Computed values

We ran HSEsol on tetragonal Li4GeSe4 in I-42m, tetragonal and found that its total magnetic moment per atom is 0.0 μB/atom.
We ran r2SCAN+D4 on monoclinic AuTaCl7 in C2, monoclinic and found that its total magnetic moment per atom is 0.0 μB/atom.
We ran r²SCAN on Pd3Pb2S2 in Cmcm and found that its total magnetic moment per atom is 0.0 μB/atom.
We ran LDA on BaSn5 in P6/mmm and found that its total magnetic moment per atom is 0.0 μB/atom.